Calculated properties

Q: What does MACE-MPA-0 (machine-learned potential) give for a neutral selenium vacancy defect in a sheet of NiSe2 (nickel diselenide) (Se-rich limit, 36-atom supercell)?
A: The defect formation enthalpy ΔHf is 0.76 eV.

Task: estimate the r²SCAN+SOC result for neutral nitrogen at an interstitial site in tetragonal Mg14AgIn (P4/mmm) (relative to the pure elements, supercell of 32 atoms) (remark: doubtful: it includes the strain energy of another functional's geometry).
Answer: defect formation enthalpy ΔHf -1.54 eV

Task: estimate the HSE result for a neutral Al vacancy (site 2 of 3) in Zr2NiAl8 (P4/mmm) (33-atom cell, from the pure elements) (remark: doubtful: it includes the strain energy of another functional's geometry).
Answer: defect formation enthalpy ΔHf 1.25 eV

Task: estimate the mBEEF result for a neutral Pb vacancy (11-fold site) in Pb4F7I (Cmcm) (24-atom cell, from the pure elements) (remark: doubtful: it includes the strain energy of another functional's geometry).
Answer: defect formation enthalpy ΔHf 5.75 eV

Task: estimate the r²SCAN result for a neutral selenium vacancy defect (site 1 of 4) in monoclinic KLaGeSe4 (P2_1) (relative to the pure elements, supercell of 28 atoms).
Answer: defect formation enthalpy ΔHf 1.79 eV

Task: estimate the GGA-PBEsol result for neutral hydrogen at an interstitial site in tetragonal YCo4Ga8 (I4/mmm) (relative to the pure elements, supercell of 26 atoms).
Answer: defect formation enthalpy ΔHf 0.02 eV

Task: estimate the GGA-PBEsol result for a neutral carbon-on-silicon antisite (3-fold site) in monoclinic GeSi4C5 (C2) (relative to the pure elements, supercell of 40 atoms) (remark: doubtful: the cell isn't fully relaxed).
Answer: defect formation enthalpy ΔHf 2.48 eV

Q: What does GGA-PBEsol give for a neutral O vacancy (next to 2 Zn) in Sr2ZnO3 (Immm) (30-atom cell, from the pure elements)?
A: The defect formation enthalpy ΔHf is 4.22 eV.

Q: What does r²SCAN give for a neutral tin vacancy defect in tetragonal Nb2Sn (I4/mmm) (Nb-rich limit, 27-atom supercell)?
A: The defect formation enthalpy ΔHf is 3.00 eV.

Task: estimate the HSE result for a neutral Sn vacancy in Ti6PdSn (Pm-3) (32-atom cell, from the pure elements) (remark: doubtful: it includes the strain energy of another functional's geometry).
Answer: defect formation enthalpy ΔHf 4.38 eV

Q: What does PET-OMat-S (machine-learned potential) give for a neutral gallium vacancy defect in hexagonal Sc6NiGa2 (P-62m) (relative to the pure elements, supercell of 27 atoms)?
A: The defect formation enthalpy ΔHf is 2.39 eV.

Task: estimate the optB88-vdW result for a neutral rhodium interstitial in trigonal SrRh2P2 (P3_221) (relative to the pure elements, supercell of 30 atoms) (remark: doubtful: it includes the strain energy of another functional's geometry).
Answer: defect formation enthalpy ΔHf 1.76 eV

Q: What does r²SCAN give for a neutral germanium vacancy defect (site 4 of 4) in monoclinic Ge2Si (C2) (Si-rich limit, 24-atom supercell)?
A: The defect formation enthalpy ΔHf is 3.02 eV.

Task: estimate the LDA result for a neutral nickel vacancy defect in tetragonal ScNi2P2 (I4/mmm) (relative to the pure elements, supercell of 25 atoms) (remark: doubtful: it includes the strain energy of another functional's geometry).
Answer: defect formation enthalpy ΔHf 1.05 eV

Q: What does PET-MAD-S 1.6 (machine-learned potential) give for a neutral hafnium vacancy defect (next to 6 C) in trigonal Hf3Zr3C4N2 (P-3m1) (relative to the pure elements, supercell of 36 atoms)?
A: The defect formation enthalpy ΔHf is 7.95 eV.

Task: estimate the GAM result for a neutral nickel vacancy defect (11-fold site) in tetragonal FeNi5P (P4/mmm) (relative to the pure elements, supercell of 28 atoms) (remark: doubtful: it includes the strain energy of another functional's geometry).
Answer: defect formation enthalpy ΔHf 1.83 eV

Q: What does r²SCAN give for a neutral calcium interstitial in tetragonal Ca2MgPd3Sb4 (P-4m2) (relative to the pure elements, supercell of 30 atoms)?
A: The defect formation enthalpy ΔHf is 0.85 eV.

Q: What does HSE give for a neutral iron-on-platinum antisite (next to 6 Fe, 2 Ni and 4 Pt) in orthorhombic Fe5Pt6Ni (Cmmm) (relative to the pure elements, supercell of 36 atoms) (remark: doubtful: it includes the strain energy of another functional's geometry)?
A: The defect formation enthalpy ΔHf is 0.54 eV.

Q: What does r²SCAN+SOC give for a neutral tungsten vacancy defect in tetragonal W4Mo (I4/m) (W-rich limit, 25-atom supercell) (remark: doubtful: it includes the strain energy of another functional's geometry)?
A: The defect formation enthalpy ΔHf is 3.56 eV.

Task: estimate the r²SCAN result for a neutral hafnium interstitial in orthorhombic Hf3GaN (Cmcm) (relative to the pure elements, supercell of 30 atoms).
Answer: defect formation enthalpy ΔHf 6.62 eV

Task: estimate the LDA result for a neutral Al vacancy in Al2AsBi (I-42d) (32-atom cell, from the pure elements) (remark: doubtful: it includes the strain energy of another functional's geometry).
Answer: defect formation enthalpy ΔHf 2.59 eV

Task: estimate the r²SCAN result for a neutral tantalum vacancy defect (next to 7 Al, 5 Ni and 2 Ta) in monoclinic Ta2NbNi3Al6 (Cm) (relative to the pure elements, supercell of 36 atoms).
Answer: defect formation enthalpy ΔHf 1.59 eV

Task: estimate the GGA-PBEsol result for a neutral Ni-on-Al antisite (next to 6 Al, 6 Co and 2 Ni) in Co5Ni2Al7 (C2/m) (28-atom cell, from the pure elements).
Answer: defect formation enthalpy ΔHf 1.34 eV

Task: estimate the GGA-PBEsol result for a neutral H interstitial in Nb2Ti3C5 (C2/m) (30-atom cell, from the pure elements).
Answer: defect formation enthalpy ΔHf 1.06 eV